Calculated properties

the cesium indium phosphide Cs3In3P2 (R-3m) (keeping the Cs3Ag3P2 lattice) was studied in r²SCAN, where its density of states within about 0.2 eV of the Fermi energy equals 0.888 states/eV per atom.